Simulation summary

Crystal & System & Method & Remark & Result \\
\hline
the reaction AlClI2* → AlI2* + Cl* on Al/Ni-terminated NiAl(110) & - & optB88-vdW//rev-vdW-DF2 & the same calculation in rev-vdW-DF2 missed its lab check & energy of the transition state relative to the gas-phase reactant -1.54 eV \\
Dy-doped wurtzite GaN with Dy on 8.33% of cation sites & σ = 0, monodomain, single SQS configuration, Ga$_{44}$Dy$_{4}$N$_{48}$ & DFT-r2SCAN & not checked against measurements & elastic constant C11 319 GPa; elastic constant C12 131 GPa; elastic constant C13 106 GPa; elastic constant C33 332 GPa; elastic constant C44 87 GPa \\
wurtzite AlN with zirconium substituted on 6.25% of cation sites and a compensating cation-vacancy concentration of 2.08% of cation sites & cell and ions relaxed to zero stress, single Al$_{44}$Zr$_{3}$N$_{48}$ SQS cell & r2SCAN+rVV10 & - & mean Bader charge of Al 2.50 e; mean Bader charge of Zr 2.31 e; mean Bader charge of N -2.44 e \\
the reaction Ru(cymene)(chd)* → Ru(cyclo[C(C(CH3)2)CHCHC(CH3)CHCH])(chd)* + H* on Ru(0001) & chd: 1,3-cyclohexadiene, cymene: p-cymene & optB88-vdW//rev-vdW-DF2 & the same calculation in rev-vdW-DF2 missed its lab check & activation barrier from the adsorbed reactant 0.34 eV; energy of the transition state relative to the gas-phase reactant -1.42 eV \\
a free-standing (100) film of 6 cation layers cut from β (C2/m) Ga2O3 & indexed on a 12.2 × 3.0 × 5.8 Å cell, 2×1 cell, with 4 HF taken up on each face per 35 Å² cell & r2SCAN+rVV10 & not checked against measurements & mean bond length in cation layer 1 (counted from the surface, mean of both faces) 1.903 Å; mean bond length in cation layer 2 (counted from the surface, mean of both faces) 1.930 Å; mean bond length in cation layer 3 (counted from the surface, mean of both faces) 1.929 Å \\
gas-phase dissociative ionization e⁻ + GaMe2F → GaMe2 + F⁺ + 2 e⁻ & - & PBE0-D3(BJ)//ωB97X-D3(BJ) & not checked against measurements & thermochemical threshold energy at 0 K 23.09 eV \\
second transition state in the aqueous oxidation of the Si-Si bond of SiF3-Si(SiH3)3 (a cluster model of silicon) by H2O2 & 3 further explicit waters, etchant at 1 mol/L, multistep oxidation; at this point: Si-O forms, Si-Si breaks, O-O breaks and H transfer & ωB97M-V/SMD//B3LYP-D4 & - & Si-Si Wiberg bond order (bond to the leaving group) 0.64; intrinsic atomic orbital charge on the central Si 1.78 e; intrinsic atomic orbital charge on the leaving Si -0.23 e \\
L12 Pt$_{3}$Y & geometry optimized at the r²SCAN level & PBEsol + Boltzmann transport with a constant mean free path & the same calculation in r2SCAN missed its lab check & apparent carrier density from the size of the mean Hall coefficient at 295 K 1.93 ×10²² cm⁻³; Hall mobility at 295 K per nm of mean free path 3.05 cm²/(V s) \\
alpha-Al$_{2}$O$_{3}$ & vacancy on the O sublattice, net spin moment: 0 μB for charge +2, 1 μB for charge +1 & DD-r2SCAN & such values missed their lab check & emission width at 0 K (electron capture at charge +2) 0.78 eV; emission width at 0 K (hole capture at charge +1) 0.79 eV \\
InGaZnO$_{4}$ (amorphous, low density, 5.24 g/cm³) & O atom (bonded to 3 In; 2.86 Å from the defect) at interstitial H (charge +1; as a hydroxyl; nearest metals Zn at 2.4 Å, Zn at 2.5 Å, In at 2.7 Å, Ga at 3.5 Å and In at 3.6 Å) & DFT-r2SCAN & such values missed their lab check; a learned potential made the glass & quadrupole coupling C_Q of ¹⁷O 5.55 MHz; field-gradient asymmetry η 0.10 \\
amorphous phase of In-Ga-Zn-O with 2:3:1 cation stoichiometry & O atom (bonded to 2 In and 2 Zn; 3.82 Å from the defect) at an O vacancy holding one H (charge +1; as H on metal; the missing O was bonded to 2 In, 1 Ga and 1 Zn; nearest metals Ga at 1.8 Å, In at 2.1 Å, Zn at 2.5 Å, In at 2.5 Å and In at 3.6 Å) & LAK on r2SCAN geometries & such values missed their lab check; a learned potential made the glass & quadrupole coupling C_Q of ¹⁷O -1.37 MHz \\
an O vacancy holding one H in amorphous Ga-Zn oxide (Ga:Zn = 1:2) & 21 sampled sites that can trap electrons, Fermi level at the conduction band minimum & HSE06 (relaxed in HSE06) & a learned potential made the glass; not checked against measurements & share of sites whose stable charge is +1 100 % \\
isolated system of one neutral sodium atom and one neutral scandium atom & positive sign corresponds to δ+ on Sc, lowest electronic state obtained & scalar-relativistic r2SCAN & - & dipole moment (2.6 Å apart) -2.32 D; dipole moment (2.8 Å apart) -1.54 D \\
amorphous Si2N2O with 1.7 NH2, 3.4 OH and 3.4 NH per nm² & reaction O-H* + SiH3Me → O-SiH2Me* + H2 (SiH3Me = methylsilane), 1.18 nm² cell & ωB97M-V//r2SCAN+rVV10 & not checked against measurements; its edge-sharing tetrahedra may be unusually reactive; one patch of a glass that a learned potential made; the gaseous product is hardly bound there; the slab has a lower form & reaction energy (from the separated reactants to the adsorbed products) -1.09 eV \\
single Ag adatom at a close-packed step of Cu(100) & - & r2SCAN+rVV10 & this method missed its lab check on barriers & hopping barrier on the upper terrace 0.436 eV; hopping barrier along the step's foot 0.256 eV; barrier for descending the step by a hop, from its upper edge 0.701 eV; Ehrlich-Schwoebel barrier by a hop (descent saddle less terrace saddle) 0.339 eV; barrier for descending the step by exchange, from its upper edge 0.745 eV; Ehrlich-Schwoebel barrier by exchange (descent saddle less terrace saddle) 0.382 eV \\
reaction SiIN(C(CH3)(NCH3))(CH3)* → SiN(C(CH3)(NCH3))(CH3)* + I* on Sc/Si-terminated ScSi(010) (axes c < a < b) & - & r2SCAN+rVV10//rev-vdW-DF2 & the same calculation in rev-vdW-DF2 missed its lab check; the program warned about an electronic state; the barrier may be far too high, as the path may not begin at the reactant's lowest pose & activation barrier from the adsorbed reactant 1.43 eV \\